Calculated properties

RuFeP4 (ruthenium iron phosphide) (P2/m), biaxial ε∥ = -1%, (001) plane by DFT-HSE06 → lattice constant a 4.939 Å, lattice constant b 2.754 Å, lattice constant c 5.771 Å, density 5.940 g/cm³, mean distance to the nearest neighbour 2.230 Å, shortest distance from Fe to its first shell of neighbours 2.232 Å
chalcopyrite InAgTe2 by DFT-HSE06 → lattice constant a 6.530 Å, lattice constant c 12.83 Å, density 5.801 g/cm³, mean distance to the nearest neighbour 2.811 Å, shortest distance from Ag to its first shell of neighbours 2.810 Å, longest distance from Ag to its first shell of neighbours 2.810 Å; vs measured: a = 6.43, c = 12.59 Å (chalcopyrite), density = 6.12 g/cm³ (chalcopyrite, X-ray)